Simulation summary

We ran r2SCAN+rVV10 on the (100) face of cadmium thiogallate (CdGa2S4) and found that its surface energy is 0.7 J/m2.

When Na11Zr24N36(20-1) (No. 8) is calculated with r²SCAN, the surface energy is 1.5 J/m2.